Calculated properties

KFeHBP2O9 (P-1)
functional: r2SCAN+U
field gradient Vzz (H): 4.22 ×10²¹ V/m²
field gradient's asymmetry (H): 0.11
quadrupole coupling size (H): 0.292 MHz
highest NQR line (H): 0.227 MHz
field gradient Vzz (B): 0.31 ×10²¹ V/m²
field gradient's asymmetry (B): 0.49

NH9P2O8 (P21/c)
functional: r2SCAN+rVV10
nearest neighbours (H–O): 1.00 Å
nearest neighbours (N–H): 1.02 Å
nearest neighbours (P–O): 1.51 Å

Au2PtRh (P4mm)
functional: r2SCAN meta-GGA
remark: metallic, and in good metals electrons carry most of the heat
bulk over shear modulus: 3.83
longitudinal sound speed: 3.81 km/s
transverse sound speed: 1.68 km/s
mean sound speed: 1.89 km/s
Debye temperature: 223 K
minimum lattice thermal conductivity: 0.63 W/(m K)

C12H17NO7 (C2)
functional: HSE06 hybrid DFT
computed band gap: 6.5 eV

C4H12Cl4FeP (P63mc)
functional: r2SCAN+rVV10
energy above hull: 0.0 meV/atom
cohesive energy: 3.81 eV/atom
density: 1.64 g/cm³

Sc5MgAu4 (P4/mmm)
functional: r2SCAN meta-GGA
states at Fermi level with spin-orbit coupling: 0.69 per eV per atom

Ru5Sc2GeSi2 (P4/mbm)
functional: r2SCAN meta-GGA
interband ε2 (0.5 eV): 28
interband ε2 (0.75 eV): 11
interband ε2 (1 eV): 8.0
interband ε2 (1.25 eV): 9.8
interband ε2 (1.5 eV): 15
interband ε2 (2 eV): 15

Heusler InCu2La
functional: r2SCAN meta-GGA
plasma frequency: 4.13 eV
rms Fermi velocity: 6.11 ×10⁵ m/s
resistivity times mean free path: 18.3 ×10⁻¹⁶ Ω m²

NaAgNpBr6 (P-31c)
functional: r2SCAN+U
mean Bader basin volume (Na): 9.5 Å³
mean Bader basin volume (Ag): 20.9 Å³
mean Bader basin volume (Np): 19.7 Å³
mean Bader basin volume (Br): 38.4 Å³

Al5RhMg (P4/mmm)
functional: r2SCAN meta-GGA
interband ε2 (3 eV): 14
interband ε2 (5 eV): 6.4

UBa3Li2O6 (C2/m)
functional: r2SCAN+U
states at the Fermi level: 0.069 per eV per atom

CeAgCs2Cl6 (Fm-3m)
functional: r2SCAN+U
magnetisation: 0.036 T